Computed values

Task: estimate the r2SCAN+rVV10 result for Al0.75Sc0.25N in the flat-layer P6_3/mmc-type hexagonal structure (planarity imposed), cation sites 6.25% occupied by Hf and 2.08% vacant for charge neutrality (on a wurtzite-phase (0001) template at -2% epitaxial strain, single quasirandom Al32Sc12Hf3N48 supercell).
Answer: effective coordination number (ECN) of Al 3.3, average bond length lav of Al 1.815 Å, effective coordination number (ECN) of Sc 4.1, average bond length lav of Sc 2.020 Å, effective coordination number (ECN) of Hf 4.4 and average bond length lav of Hf 2.015 Å

Q: What does r2SCAN+rVV10 give for halite-type AlN with iron replacing 16.7% of the host cations (zero stress, one Al40Fe8N48 special quasirandom structure (SQS)) (remark: an electronic state is unsure)?
A: The effective coordination number (ECN) of Al is 6.0, the average bond length lav of Al is 2.026 Å, the effective coordination number (ECN) of Fe is 6.0, the average bond length lav of Fe is 2.086 Å, the effective coordination number (ECN) of N is 6.0 and the average bond length lav of N is 2.034 Å.

Q: What does r2SCAN+rVV10 give for B1-phase AlN with Mg occupying 25% and Sn occupying 25% of cation sites (zero stress, one Al24Mg12Sn12N48 special quasirandom structure (SQS))?
A: The effective coordination number (ECN) of Al is 5.7, the average bond length lav of Al is 2.069 Å, the effective coordination number (ECN) of Sn is 5.9, the average bond length lav of Sn is 2.152 Å, the effective coordination number (ECN) of Mg is 5.8 and the average bond length lav of Mg is 2.184 Å.